tetragonal Ti<sub>2</sub>MnFeIr<sub>2</sub>Al<sub>2</sub> in P-4m2 | PBEsol+DMFT | largest lasting moment of a d shell in the paramagnet: 1.064 μB | largest instantaneous moment of a d shell: 2.092 μB | mass enhancement of the quasiparticles: 1.752
monoclinic CuV<sub>3</sub>O<sub>8</sub> in C2/m, biaxially strained by +1% in the (010) plane | PBEsol+DMFT | largest lasting moment of a d shell in the paramagnet: 0.955 μB | largest instantaneous moment of a d shell: 1.570 μB
orthorhombic MnFe<sub>6</sub>Al<sub>5</sub> in Cmmm | PBEsol+DMFT | largest lasting moment of a d shell in the paramagnet: 2.331 μB | largest instantaneous moment of a d shell: 2.799 μB
monoclinic Ca<sub>2</sub>CoNi<sub>3</sub> in C2/m, ε_[010] = +1.2%, uniaxial | PBEsol+DMFT | largest lasting moment of a d shell in the paramagnet: 0.664 μB | largest instantaneous moment of a d shell: 1.455 μB | mass enhancement of the quasiparticles: 1.911
tetragonal W<sub>2</sub>NbAl<sub>5</sub> in I4/mmm | PBEsol+DMFT | largest lasting moment of a d shell in the paramagnet: 0.085 μB | largest instantaneous moment of a d shell: 1.722 μB | mass enhancement of the quasiparticles: 1.026
rhombohedral niobium(IV) sulfide in R3m | PBEsol+DMFT | largest lasting moment of a d shell in the paramagnet: 0.252 μB | largest instantaneous moment of a d shell: 1.695 μB | mass enhancement of the quasiparticles: 1.145
NbSn2S5Se in P3m1, -0.75% uniaxial strain along [11-20] | PBEsol+DMFT | largest lasting moment of a d shell in the paramagnet: 0.234 μB | largest instantaneous moment of a d shell: 1.698 μB | mass enhancement of the quasiparticles: 1.168
tetragonal Pt<sub>4</sub>Mn<sub>5</sub> in I4/mmm, keeping the Pt<sub>4</sub>Ni<sub>5</sub> lattice | PBEsol+DMFT | largest lasting moment of a d shell in the paramagnet: 2.622 μB | largest instantaneous moment of a d shell: 3.080 μB
cubic CoCu in Pm-3m | PBEsol+DMFT | largest lasting moment of a d shell in the paramagnet: 1.229 μB | largest instantaneous moment of a d shell: 1.701 μB | mass enhancement of the quasiparticles: 3.446
tetragonal Ca<sub>3</sub>Fe<sub>2</sub>O<sub>4</sub>Cl<sub>2</sub> in I4/mmm, keeping the Sr<sub>3</sub>Fe<sub>2</sub>O<sub>4</sub>Cl<sub>2</sub> lattice | PBEsol+DMFT | largest lasting moment of a d shell in the paramagnet: 3.805 μB | largest instantaneous moment of a d shell: 3.842 μB
gamma-iron disilicide | PBEsol+DMFT | largest lasting moment of a d shell in the paramagnet: 0.292 μB | largest instantaneous moment of a d shell: 1.601 μB | mass enhancement of the quasiparticles: 1.337
Ru5CoNi2 in I4/mmm | PBEsol+DMFT | largest lasting moment of a d shell in the paramagnet: 0.974 μB | largest instantaneous moment of a d shell: 1.699 μB | mass enhancement of the quasiparticles: 1.837
tetragonal Ti<sub>3</sub>Ru<sub>2</sub>Ir in I4/mmm | PBEsol+DMFT | largest lasting moment of a d shell in the paramagnet: 0.115 μB | largest instantaneous moment of a d shell: 1.568 μB | mass enhancement of the quasiparticles: 1.136
Mn2CoInN in P4/mmm | PBEsol+DMFT | largest lasting moment of a d shell in the paramagnet: 2.157 μB | largest instantaneous moment of a d shell: 2.750 μB
cubic CrSn<sub>12</sub> in Im-3 | PBEsol+DMFT | largest lasting moment of a d shell in the paramagnet: 3.998 μB | largest instantaneous moment of a d shell: 4.142 μB
RhCo3 in P-6m2 | PBEsol+DMFT | largest lasting moment of a d shell in the paramagnet: 0.808 μB | largest instantaneous moment of a d shell: 1.655 μB | mass enhancement of the quasiparticles: 2.170